| Compound | Case | Method | Remark | Net spin on the atom (in its Voronoi cell) [electrons] |
|---|---|---|---|---|
| c-Si | Os$_\text{i}$ center, charge +1, spin 1/2, about D2d symmetry, nucleus: Si with 4 Si at 2.36 to 2.40 Å and 1 Os at 2.71 Å, 2.71 Å from the atom with the most spin, mean of 4 alike | DD-PBE0 on HSE06 geometries | sensitive to the k-mesh | 0.003 |